Calculated properties

| compound | case | functional | remark | bond length Si-Si [Å] | shortest bond length Si-Ge [Å] | longest bond length Si-Ge [Å] | bond length Si-Cl (to the adsorbate) [Å] |
|---|---|---|---|---|---|---|---|
| uncovered (100) face of Si0.5Ge0.5, reconstructed into asymmetric dimers with primitive (2×2) periodicity | surface Si atom (bonded to Si and 2 Ge, and to Cl of the adsorbate; 0.7 Å below the adsorbate-free surface's top heavy atom) beside intact adsorbed ZrCl4, 0.82 nm⁻² coverage | r2SCAN+rVV10 | one random arrangement of the alloy | 2.33 | 2.39 | 2.47 | 2.26 |